amorphous form of InGaZnO₄, Ga atom (neighbours O at 1.83, 1.87, 1.88 and 1.88 Å; nearest metal Ga at 2.92 Å; 4.43 Å from the defect) at an O vacancy (charge +1; the missing O was bonded to 2 In and 1 Zn; nearest metals In at 1.9 Å, In at 1.9 Å, Zn at 2.9 Å, Zn at 3.4 Å and Ga at 3.6 Å) / HSE06 on r²SCAN geometries (remark: a learned potential made the glass; this form is never the stable one in HSE06) / s-like net spin within the atom's PAW radius: 0.001 electrons / np↑ − np↓ within the atomic PAW sphere: 0.002 electrons / l = 2 spin population in the atom's PAW augmentation sphere: 0.001 electrons